First-principles data

Q: What does r²SCAN on HSE06 geometries give for N$_{\mathrm{O}}$-Cu$_{\mathrm{i}}$ in α-Al$_2$O$_3$ (charge +1, spin 1/2, about C1 symmetry)?
A: The net spin on all the Al atoms is 0.01 electrons, the net spin on all the Cu atoms is 0.56 electrons, the net spin on all the N atoms is 0.20 electrons and the net spin on all the O atoms is 0.23 electrons.

Q: What does PBEsol on HSE06 geometries give for Li$_{\mathrm{Al}}$-O$_{\mathrm{N}}$ in wurtzite AlN (charge +1, spin 1, about Cs symmetry)?
A: The net spin on all the Al atoms is 0.04 electrons, the net spin on all the Li atoms is 0.07 electrons, the net spin on all the N atoms is 1.89 electrons and the net spin on all the O atoms is 0.00 electrons.